DFT results

At the PBEsol level, Zr2Ni2ZnGe [Amm2, no. 38] (remark: doubtful: it includes the strain energy of another functional's geometry) shows a heat of formation of -0.5 eV/atom.
According to PBE, Ba3ZrSn2O9 [P-3m1, no. 164] (remark: doubtful: it includes the strain energy of another functional's geometry) has a heat of formation of -2.6 eV/atom.
At the PBEsol level, CsMoF3 [Pm-3m] shows a heat of formation of -1.9 eV/atom.
At the PET-OMat-S (machine-learned potential) level, Y2Pd2Pb [P4/mbm, no. 127] shows a heat of formation of -0.8 eV/atom.
At the PBEsol level, Au2SnPSb [Amm2, no. 38] shows a heat of formation of 0.1 eV/atom.
At the LDA level, AlBNSb [P-6m2, no. 187] shows a heat of formation of 0.3 eV/atom.
According to PBE, PbRuP2 [R3m, no. 160] (remark: doubtful: it includes the strain energy of another functional's geometry) has a heat of formation of 0.1 eV/atom.
According to PBEsol, Cu3In5Sn3Sb [Amm2, no. 38] has a heat of formation of 0.0 eV/atom.
At the r2SCAN level, PtCoNi2Si8 [Cm, no. 8] (remark: doubtful: it includes the strain energy of another functional's geometry) shows a heat of formation of -0.4 eV/atom.
According to SevenNet-0 (machine-learned potential), SrMnPt [Imma, no. 74] (remark: not the ground state) has a heat of formation of -0.2 eV/atom.
According to SevenNet-l3i5 (machine-learned potential), ScBa2TaO6 [Pmm2, no. 25] has a heat of formation of -3.1 eV/atom.
At the PBE level, Ag2In [P63/mmc, no. 194] shows a heat of formation of 0.0 eV/atom.
According to r2SCAN, Al2PAs [R3m, no. 160] has a heat of formation of -0.7 eV/atom.
At the SevenNet-l3i5 (machine-learned potential) level, PbSn2O3 [P21/m, no. 11] shows a heat of formation of -1.2 eV/atom.
At the PBE level, CoPtAl2 [P4/mmm, no. 123] shows a heat of formation of -0.8 eV/atom.
At the r2SCAN level, IrAgO3 [Fd-3m] (remark: doubtful: it includes the strain energy of another functional's geometry) shows a heat of formation of -0.6 eV/atom.